{"formula": "an N vacancy near the interface of SiO2 on Si3N4", "case": "3.6 Å into the amorphous Si3N4 from interface 2, at a site bonded to 3 Si, Fermi level at the VBM of amorphous Si3N4, against N2 molecules", "xc": "DFT-HSE06", "remark": "one site in one model; not checked against measurements", "formation energy of the 0 charge state [eV]": 3.88, "formation energy of the -1 charge state [eV]": 6.80, "formation energy of the -2 charge state [eV]": 10.58}
{"formula": "gaseous WCp", "case": "name: (cyclopentadienyl)tungsten", "xc": "binary-encounter-Bethe (BEB) theory on Hartree-Fock orbitals with an ωB97M-V threshold", "remark": "not checked against measurements; Hartree-Fock's electronic state may differ from DFT's; a ground state's spin is unsure; a structure keeps a stray imaginary mode", "⟨σ_ion v⟩ for Maxwellian electrons at kT_e = 2 eV [m³/s]": 2.9e-15, "⟨σ_ion v⟩ for Maxwellian electrons at kT_e = 3 eV [m³/s]": 1.2e-14, "⟨σ_ion v⟩ for Maxwellian electrons at kT_e = 5 eV [m³/s]": 4.6e-14, "⟨σ_ion v⟩ for Maxwellian electrons at kT_e = 10 eV [m³/s]": 1.7e-13}
{"formula": "tBuNH2 adsorbed on hydroxylated monoclinic HfO2(-111), with 2.3 terminal OH and 2.3 bridging OH per nm²", "case": "molecular adsorption, coverage 0.76 nm⁻²", "xc": "r2SCAN+rVV10", "remark": "not checked against measurements", "adsorbate binding energy E_b (more negative = stronger binding) [eV]": -1.61}
{"formula": "Si solute at a Σ17 [001](410) symmetric tilt GB in fcc Cu", "case": "one segregated atom for every 0.79 nm² of boundary", "xc": "RPBE", "remark": "only its sign in r2SCAN was checked against measurements", "effect of solute on work of separation, per solute atom, Rice-Wang (positive = cohesion-enhancing, negative = embrittling), without solute rearrangement to other surface sites [eV]": 0.12}
{"formula": "gaseous GaF3(C2H4)", "case": "name: (ethylene)trifluorogallium", "xc": "ωB97M-V//ωB97X-D3(BJ)", "C(2p) character of the attached electron's orbital in the anion's rearranged structure [%]": 82, "Ga(4s) character of the attached electron's orbital in the anion's rearranged structure [%]": 6, "F(2p) character of the attached electron's orbital in the anion's rearranged structure [%]": 4, "square root of the mean-square radius of the rearranged anion's excess-electron orbital [angstrom]": 1.7}
{"formula": "organosilicate glass (SiCOH) with one methyl group to each Si (modelled as Si22C22O33H66)", "case": "reaction Si-CH3 + HF → Si-F + CH4 of one molecule with one Si-CH3 bond, at one 1.84 Å bond picked as typical, with the attacked Si bonded to 3 O and 1 C, and the leaving C to 3 H and 1 Si at angles of 109°, 111° and 113° to the bond", "xc": "PBE0-D3(BJ) on r2SCAN+rVV10 geometries", "remark": "not checked against measurements; the glass is a bond-switching model", "energy of the pre-reaction complex relative to the gas-phase molecule and the bare glass [eV]": -0.37}
{"formula": "alpha-quartz SiO2", "sg": "P3221", "case": "interstitial B, charge -1, atom: Si with 3 O at 1.63 to 1.65 Å and 1 B at 1.96 Å, 2.0 Å from the defect", "xc": "r2SCAN ΔSCF", "remark": "such values missed their lab check; the frozen core may make Si's shifts 10 to 20% too large", "Si 2p BE shift vs. pristine crystal [eV]": -2.31, "initial-state contribution to the Si 2p core-level shift relative to the perfect crystal [eV]": -1.91, "ΔE_B(Si 2p) due to final-state effects (vs. the pristine host) [eV]": -0.40}
{"formula": "Mo", "sg": "Im-3m", "case": "in biaxial tension in (110), equal strains in the plane, free along its normal", "xc": "DFT-r2SCAN", "out-of-plane strain at 0.8% biaxial strain [%]": -0.7, "out-of-plane strain at 2% biaxial strain [%]": -1.8, "out-of-plane strain at 4% biaxial strain [%]": -3.5, "out-of-plane strain at 6% biaxial strain [%]": -5.4, "out-of-plane strain at 8% biaxial strain [%]": -7.4, "out-of-plane strain at 9.4% biaxial strain [%]": -9.1}